First-principles data

Formula, Symmetry, Theory, Remark, E_f [eV/atom]
Ba₆S₅, C2/m, DFT-PBEsol, -, -1.90
RuNi3SiGe, Pm, DFT (r2SCAN), -, -0.40
ScInMnSe₃, Cmcm, DFT-PBEsol, not the ground state, -0.87
TaCu₂Co₃Al₃, Amm2, DFT-PBEsol, -, -0.21
Hf₃Zn₃N, Fd3̄m, OFR2, doubtful: it includes the strain energy of another functional's geometry, -0.81
Hf2Mo3Si4, P21/c, hybrid DFT (HSE06), doubtful: it includes the strain energy of another functional's geometry, -0.69
Zn5In2Te4Se4, C2, DFT-PBEsol, -, -0.46
Sn5CdTe6, C2/m, BEEF-vdW, doubtful: it includes the strain energy of another functional's geometry, -0.28